Computed values

crystal	space group	system	functional	remark	surface energy [J/m²]
LaAu	Cmcm	(101) surface	r2SCAN	-	0.85
MoP2O7	C2	(11-1) surface	r²SCAN+U	may be polar	1.06
Ag2CuPTe4 (1 1 0) surface	I-4	-	r²SCAN+rVV10	-	0.43
Ti2VC2 (0 1 0) surface	C2/m	-	r2SCAN	-	1.94
LaPd2Au	Pmma	(112) surface	r2SCAN	-	1.13
KPrO2 (10-14) surface	R-3m	-	r2SCAN	-	0.59
CuHf4N3	R-3m	(01-18) surface	r2SCAN	-	1.65
Ag3Sn2Si3P6 (2 1 1) surface	I-43m	-	r2SCAN	may be polar	0.90
Hf3Nb2Ga3 (10-11) surface	P6_3/mcm	-	r2SCAN	-	2.33
PaMnGe (1 0 0) surface	C2/m	ISPIN = 1	r2SCAN	-	1.00
NASICON-type CaTi4(PO4)6 (2-1-16) surface	-	-	r2SCAN	may be polar	1.04
CsSb2F7	C2/c	(010) surface	r²SCAN+rVV10	-	0.26
Zn3BeSe4 (3 3 1) surface	P-43m	-	r2SCAN	-	0.61
LuWO4 (1 1 -1) surface	P2/c	-	r2SCAN	-	0.89
BiSc3S6	P21/m	(20-1) surface	r²SCAN+rVV10	-	0.62
B2 YZn (2 1 1) surface	Pm-3m	-	r2SCAN	-	1.27
Ba3Mn2IrO9 (10-14) surface	R-3m	-	r2SCAN	-	1.01
Be2SnGeP4	I-4	(213) surface	r2SCAN	-	1.12
YSb3S6 (1 0 1) surface	P2_1/m	-	r²SCAN+rVV10	perhaps lowered by a distortion	0.30
PtSnSe	P213	(110) surface	r²SCAN+rVV10	-	1.31
CuAl7 (3 3 1) surface	Fm-3m	-	r2SCAN	-	1.05
Ti4TaGe3 (1 1 2) surface	I4/mcm	-	r2SCAN	-	1.99
Ni5B2 (2 0 1) surface	C2/c	ISPIN = 1	RPBE	-	2.14
Sr2MnSi2O7 (0 0 1) surface	P-42_1m	-	r2SCAN	-	1.11
ordered Mg0.8Zn0.2O (3 1 0) surface	I4/m	-	r2SCAN	-	1.04
TaV2C (1 3 0) surface	Cmcm	-	r2SCAN	-	3.13
Gd2Al3 (1 3 1) surface	Fdd2	-	r2SCAN	-	1.28
ordered InAs0.25P0.75 (1 1 0) surface	P-43m	-	r2SCAN	-	0.68
Gd2BiI2	P-3m1	(0001) surface	r²SCAN+rVV10	-	0.11
LiNd2Si2 (2 2 1) surface	P4/mbm	-	r2SCAN	-	1.16
Ag4Ta7(AsF6)F42 (1 0 1) surface	P1	-	r²SCAN+D4	-	0.20
InGaGeS (1 1 0) surface	I2_12_12_1	-	r2SCAN	-	0.56